Computed values

When the reaction Si-C + H2O → Si-OH + H-C of one molecule with one Si-C bond in a-SiOCN containing 11 at.% H (Si40O40N18C10H14 cell) (on average for 3 bonds taken as representative) is calculated with r2SCAN+rVV10 (remark: barely checked against measurements; the glass is a bond-switching model; probably about 0.2 eV too low, to judge by coupled cluster on molecules), the barrier height ΔE‡ relative to the infinitely separated molecule and glass is 1.60 eV and the barrier to reaction from the molecule's energetically most favourable state beside the bond is 2.16 eV.

When rutile TiO2 with 2 Ti replaced by Y and 1 oxygen vacancy in a supercell of 12 formula units (most stable arrangement identified, P1 cell fully relaxed at 0 GPa) is calculated with r2SCAN+rVV10 (remark: not checked against measurements; the rutile cell can't hold a distortion that may lower it), the mean distance between yttrium and its coordinating neighbours is 2.232 Å, the minimum first-shell bond length R_min of Y is 2.187 Å, the effective number of neighbours coordinating yttrium is 6, the greatest distance of any Y atom from its ideal site is 0.29 Å, the mean distance between titanium and its coordinating neighbours is 1.916 Å and the minimum first-shell bond length R_min of Ti is 1.739 Å.

When the gas-phase reaction SiMe3(NMe2) + NH3 → SiMe3(NH2) + HNMe2 is calculated with r2SCAN-D4//PBE0-D3(BJ) (remark: not checked against measurements; the barrier from the reactants' complex may be much higher), the one-step activation enthalpy at 298 K relative to the separated reactants is 121.8 kJ/mol.

When an O atom (bonded to 2 Ga and 1 Zn at 1.91 to 1.98 Å) in amorphous multicomponent oxide with In, Ga and Zn cations in a mole ratio of 1:2:1 (melt-quench model no. 1, without defects) is calculated with LAK on r2SCAN geometries (remark: such values missed their lab check; a learned potential made the glass), the ¹⁷O quadrupole coupling C_Q (eQV_zz/h) is 3.29 MHz.

We ran harmonic transition-state theory on optB88-vdW//rev-vdW-DF2 on SiClF3(ads) → SiF3(ads) + Cl(ads) on Ni-terminated δ-Ni2Si(100) (axes b < a < c) (remark: the same calculation in rev-vdW-DF2 missed its lab check on barriers) and found that its 200 °C forward rate constant, log10(k/s⁻¹) is 8.3, its 300 °C forward rate constant, log10(k/s⁻¹) is 9.0, its 400 °C forward rate constant, log10(k/s⁻¹) is 9.5, its base-10 logarithm of the per-site reverse rate constant in s⁻¹ at 300 °C and unit coverages is 1.6 and its base-10 logarithm of the reactive sticking coefficient at 300 °C is -2.5.

We ran HSE06 on r2SCAN+rVV10 geometries on a heterostructure of monolayer WS2 on polar monolayer CuInP2Se6 (commensurate 2×2 on 1×1 cell with the polar layer strained, its dipole moment away from WS2, contact on the side without Cu) (remark: not checked against measurements) and found that its energy of the WS2 valence-band top with respect to the polar layer's valence-band top is 0.210 eV, its top of the WS2 valence band referred to the vacuum level under the polar layer is -5.742 eV, its energy of the WS2 conduction band minimum minus that of the polar layer is 0.394 eV and its WS2 CBM referenced to the vacuum level on the polar-layer side is -3.418 eV.

When gaseous CrH2 (name: chromium dihydride) is calculated with ωB97M-V//ωB97X-D3(BJ) (remark: not checked against measurements), the adiabatic ionisation energy to the rearranged cation is 6.41 eV, the vertical electron affinity (VEA) is 0.49 eV, the EA_ad is 1.29 eV and the anion vertical detachment energy is 1.59 eV.

When RuAl(110)/TiN(111) CSL heterointerface (Ti-terminated TiN) with interstitial N (most favorable segregation site, 1 solute per 1.64 nm², supercell with 13:21 surface cells, rotation angle 11.3°, in-plane strains in TiN of 1.7% and -1.2%) is calculated with r2SCAN (remark: an idealized interface, with no sites tried inside the TiN), the closest N-Al separation at the solute atom is 1.92 Å, the closest N-Ti separation at the solute atom is 2.00 Å, the closest N-Ru separation at the solute atom is 2.01 Å, the Bader partial charge of the N impurity atom is -1.76 e and the nitrogen solute atomic volume from Voronoi analysis is 8.5 Å3.

When the etch step CH2F2(g) → CH2F (on 1 O and 1 Zn) + F (on 1 Zn) (CH2F2 breaking its C-F bond) on bare wurtzite ZnO(10-10) (1.34 nm² cell) is calculated with r2SCAN+rVV10, the Δμ⊥ per cell (initial surface → adsorbed products, outward positive) is -0.22 e Å.

When an O atom (bonded to 2 In and 1 Ga; 3.84 Å from the defect) at interstitial H (charge -1; as H on metal; nearest metals Ga at 1.6 Å, Zn at 3.0 Å, In at 3.0 Å, Zn at 3.1 Å and Ga at 3.2 Å) in amorphous InGaZnO4 quenched at 270 K/ps is calculated with HSE06 on r2SCAN geometries (remark: such values missed their lab check; a learned potential made the glass; usually not the lowest form at this charge; includes a lasting rearrangement of the glass), the ¹⁷O quadrupole coupling C_Q (eQV_zz/h) is 6.31 MHz.

We ran r2SCAN on polar o-Hf0.5Zr0.5O2 with 6.25% of the cations replaced by Ce (single-domain (111) epitaxial film at 0% in-plane biaxial strain, single Hf15Zr15Ce2O64 SQS, 1 ∥ long axis, 3 ∥ polarization defined relative to the fluorite phase) (remark: not checked against measurements) and found that its d33,f (clamped film, out-of-plane) is -2.91 pm/V.

When ZrO2 in the tetragonal P42/nmc phase with 6.25% titanium substitution on the cation sublattice (on a (111) polar-phase template at -1% epitaxial strain, in its own energetically favored orientation, one Zr30Ti2O64 quasirandom configuration) is calculated with PBEsol (remark: not checked against measurements), the average ion-clamped dielectric constant ε∞ is 5.62.